First-principles data

| Compound | System | Theory | Remark | Result |
|---|---|---|---|---|
| silanol-terminated alpha-cristobalite SiO₂ (101) surface, 4.9 OH nm⁻², all single silanols | etch step (*NH)3SiF + HF(g) + HF(g) → (*NH)2SiF2 + *NH2 + HF(g) (HF breaking the Si-N back bond, with a second HF as the proton's relay; NH in place of three of the site's O neighbours), 1.63 nm^2 surface supercell | r2SCAN+rVV10 | not checked against measurements; a proton is already shared or passed in the adsorbed state | co-adsorption energy of both molecules before reaction (negative if bound) -1.21 eV |
| slab of Ge(100)-(2×1) with one OH and one H bonded to every dimer, OH lining one side of the row and H the other | etch step (*Ge)2(*GeH)Ge(OH) + HF(g) + HF(g) → (*Ge)2(*GeH)GeF + HF(g) + H2O(g) (HF replacing OH, with a second HF as the proton's relay), at the Ge initially bonded to O at 1.80 Å and to Ge at 2.44, 2.45 and 2.52 Å, breaking its 1.80 Å bond, 1.28 nm² cell | HSE06-D3(BJ)//r2SCAN+rVV10 | not checked against measurements | co-adsorption energy of the two reactant molecules (negative if bound) -1.54 eV; E_rxn (non-interacting products minus non-interacting reactants) -0.23 eV; reaction energy ΔE_r (free reactants to adsorbed products, desorption excluded) -1.14 eV; product desorption energy (total for both gas molecules) 0.91 eV |